Computed values

r²SCAN run on Si(100)-(2×1) surface with all dimers doubly occupied by Br (one per dimer atom), one impact of a neutral 5 eV H atom, incident along the normal, aimed at a point 0.1 Å from the highest Si atom, on a line that passes 0.77 Å from Br 2.1 Å above the top and 0.10 Å from Si at the top, slab at 0 K, at the moment of the greatest force on the projectile (remark: not checked against measurements; one trajectory, not a mean) finished: E_pot relative to the resting slab plus the isolated projectile = 4.04 eV